Calculated properties

| crystal | symmetry | case | method | remark | result |
|---|---|---|---|---|---|
| a-InGaZnO4 terminated by OH at an areal density of 6.9 nm⁻² | - | band of the symmetric C-H stretch of CH3 bonded to C (2 modes per cell) at the reacting site before the step O-H* + O-SiH2(NEt2)* → (O)2SiH2* + HNEt2 (earlier: SiH2(NEt2)2 binds at O-H and loses NEt2 as HNEt2), 1.2 nm² supercell | GGA-PBEsol | not checked against measurements; one small patch, and a learned potential made the glass; rough, from few k-points | absolute IR intensity A per cell (E ∥ surface, both directions summed) 20 km/mol |
| the reaction Al(CH3CH(CH2)CH3)(CH3O)* → Al(CH3CH(CH2)CH3)* + CH3O* on Al-terminated D023-ZrAl3(110) | - | - | harmonic transition-state theory on RPBE//rev-vdW-DF2 | - | log10 of the forward rate constant in s⁻¹ at 200 °C 5.8; log10 of the forward rate constant in s⁻¹ at 300 °C 6.9; log10 of the forward rate constant in s⁻¹ at 400 °C 7.7; log10 k_b (s⁻¹ per site, unit coverages) at 300 °C 8.0 |
| α-cristobalite SiO2(101) with 4.9 NH2 per nm² | - | etch step (*O)3Si(NH2) + HF(g) + H2O(g) → (*O)2SiF(NH2) + *OH + H2O(g) (HF breaking the Si-O back bond, with H2O as the proton's relay), 1.63 nm² cell | transition-state theory on HSE06-D3(BJ)//r2SCAN+rVV10 | r2SCAN+rVV10 missed its lab check on barriers; a lower path may exist; the products lie above the transition state; the surface is metastable, as it has a lower form | log10 k (k in s⁻¹, reaction from the adsorbed state, 25 °C) -13.8; log10 k (k in s⁻¹, reaction from the adsorbed state, 250 °C) -2.9; log10 k (k in s⁻¹, reaction from the adsorbed state, 600 °C) 2.9 |
| m-ZrO2 | - | Cl replacing O complexed with Ga replacing Zr, charge -1, spin 1/2, on the O site with 3 Zr at a mean 2.09 Å, about C1 symmetry, nucleus: Zr with 7 O at 2.05 to 2.30 Å, 5.64 Å from the atom with the most spin | HSE06 hybrid DFT | hardly checked against measurements for such a metal; this charge is never the stable one; the orbital term is left out, and may be large; the isotropic part lacks core polarization | b(⁹¹Zr) (axial hf coupling, A∥ = a + 2b) 0.39 MHz |
| wurtzite GaN | P63mc | Al on Ga's site next to Zn on Ga's site, net spin 1 μB at charge 0 and 0 μB at charge -1 | r2SCAN meta-GGA | depends on the cell's size; such barriers missed their lab check, and real ones can be far lower | classical barrier to hole trapping by the defect in charge state -1, from configuration-coordinate curves 0.00 eV; Marcus-theory energy barrier to hole capture, initial charge -1 0.00 eV |
| H-Si(110) with one Si-H bond on each topmost Si atom | - | one impact of a neutral 25 eV Ar atom, incident along the surface normal, aim point 0.1 Å from the topmost Si, trajectory 0.91 Å from H (1.2 Å above the top) and 0.10 Å from a top Si, T = 0 K | r2SCAN+rVV10 on r2SCAN geometries | not checked against measurements; one trajectory, not a mean | E_final − E_initial (relaxed slab + outgoing species at rest vs. untouched slab + free projectile) 4.58 eV |
| uncovered (10-10) surface of hexagonal wurtzite-type ZnO | - | ordered monolayer of the carboxylic acid C7H5F9O2 (R-COOH → RCOO* + H*, R = 1H,1H,2H,2H-perfluorohexyl, H* on a surface anion), molecules packed at 2.39 per nm², 2 to a cell | rev-vdW-DF2 | - | number of gauche defects in the chains 0 per cell; mean number of adsorbate–substrate bonds 2 per molecule; bond length ⟨r(O_mol–Zn_surf)⟩ 2.01 Å |
| cubic ordered Mg0.125Zn0.875Se | F-43m | K in an interstitial position, atomically ordered alloy | HSE06 hybrid DFT | a lower state may be missing; this method missed its lab check | highest stable charge state 1 e; lowest stable charge state 0.00 e |
| isolated Ni adatom on Ni(111) biaxially stretched by 3% | - | - | RPBE | not checked against measurements | hopping barrier along the easiest diffusion direction 0.095 eV |
| α-Al2O3 | - | As replacing O, spin-polarized, total moment 1 μB at charge state +2 and 0 μB at charge state +1 | HSE06 hybrid DFT | one charge is never the lowest (negative U) | charge-state transition level (2+/1+) referenced to the VBM 3.02 eV; charge-state transition level (2+/1+) under the CBM 5.09 eV |
| Ge(100)-(2×1), with one OH and one H on each dimer, and every OH on the same side of the row | - | reaction O-H* + SiH(NMe2)3 → O-SiH(NMe2)2* + HNMe2 (first ligand exchange), 1.28 nm² cell | r2SCAN+rVV10 | - | TS distance between the H and N atoms that become bonded 1.05 Å; TS distance between the Si and O atoms that become bonded 2.47 Å; transition-state interatomic distance of the O–H bond broken in the reaction 1.64 Å; transition-state interatomic distance of the Si–N bond broken in the reaction 1.88 Å; lower bound on the imaginary mode frequency at the first-order saddle point 100 cm^-1 |
| bilayer of GaSe-type Ga2SeTe (Se-Ga-Ga-Te from the bottom) on ZrSe2 in AbC CbbC stacking | - | stacking written from the bottom layer up, anion sites capitalized, lattice mismatch fully accommodated by strain | HSE06-D3(BJ) on r2SCAN+rVV10 geometries | not checked against measurements | potential step (top vacuum minus bottom vacuum) 426.7 mV |